Computed values

ordered AlAs0.25Sb0.75 (P-4m2, #115) by DFT (r2SCAN) → hole mass (harmonic mean over directions) 0.215 m_e
calcium pyrophosphate (C2/m, #12) by DFT (PBEsol) → hole mass (harmonic mean over directions) 2.480 m_e, shear modulus (Hill average) 44.94 GPa, Young's modulus (Hill average) 116.7 GPa, Poisson's ratio (Hill average) 0.298, longitudinal speed of sound in a polycrystal 7.277 km/s
In3Al2NP4 (Imm2, #44) by rMS-RPBEl → hole mass (harmonic mean over directions) 0.411 m_e
ordered Zn0.5Cd0.25Hg0.25Se (I-42m, #121) by LAK → hole mass (harmonic mean over directions) 0.248 m_e
Ag2InScSe3S (P1, #1) by DFT-LDA (remark: doubtful) → hole mass (harmonic mean over directions) 0.728 m_e
CaTlO6I (P312) by AK13 (remark: doubtful) → hole mass (harmonic mean over directions) 5.420 m_e
CuAl4GaO8 (R3m, #160) by DFT (r2SCAN) (remark: doubtful: two programs disagree under PBEsol) → hole mass (harmonic mean over directions) 6.738 m_e
SnBr2I2 (C2/c) by r2SCAN+D3(BJ) → hole mass (harmonic mean over directions) 2.073 m_e
Ra2SrS3 (Immm, #71) by r2SCAN+rVV10 (remark: doubtful) → hole mass (harmonic mean over directions) 0.744 m_e
CuAg3Si2Se6 (P1, #1) by DFT (PBEsol) → hole mass (harmonic mean over directions) 0.653 m_e, shear modulus (Hill average) 17.70 GPa, Young's modulus (Hill average) 48.37 GPa, highest zone-centre vibration of the computed cell 440.4 cm⁻¹, energy of mixing from Cu2SiSe3 and Ag2SiSe3 in the Cmc21 structure 4.883 meV/atom, Poisson's ratio (Hill average) 0.366
BiSbTe3 (Cm, #8) by r2SCAN+D3(BJ) → hole mass (harmonic mean over directions) 0.170 m_e, highest zone-centre vibration of the computed cell 162.5 cm⁻¹, energy of mixing from Bi2Te3 and Sb2Te3 in the R3m structure 0.878 meV/atom [lab value: BiSbTe3 (R-3m): hole mass 0.14 m_e (single crystal, cyclotron mass, p-type metallic sample, Shubnikov-de Haas oscillations)]
NaCaCdSb (F-43m, #216) by PBEsol+D3(BJ) (remark: doubtful: the gap is so narrow that the bands may be inverted) → hole mass (harmonic mean over directions) 0.548 m_e
Ca3Ga2As4 (C2/c, #15) by DFT (r2SCAN) → hole mass (harmonic mean over directions) 0.240 m_e
Sc2SnSe3S (Cm, #8) by DFT (r2SCAN) → hole mass (harmonic mean over directions) 0.581 m_e, highest zone-centre vibration of the computed cell 306.2 cm⁻¹, energy of mixing from Sc2SnSe4 and Sc2SnS4 in the C2/m structure -3.118 meV/atom
ordered CdSnAs1.5Sb0.5 (C2, #5) by TASK (remark: doubtful: the gap is so narrow that the bands may be inverted) → hole mass (harmonic mean over directions) 0.046 m_e
CsIn4Cl5 (I4/m) by LAK → hole mass (harmonic mean over directions) 0.764 m_e